With HSE06, we obtain for an N dangling bond (backed by two Ga and one Al) near the interface of Si3N4 on the polar faces of Al0.25Ga0.75N (0.9 Å into the Al0.25Ga0.75N from interface 2, the N face, (000-1), of Al0.25Ga0.75N against Si3N4, total charge +1, reaction: N-H + H on an anion → bare N + H2) (remark: one path at one site in one model; a lower spin state wasn't relaxed; not checked against measurements) a saddle-point energy referenced to the lone neutral dangling bond, a free H2 molecule and a hole at the Al0.25Ga0.75N VBM of -0.23 eV.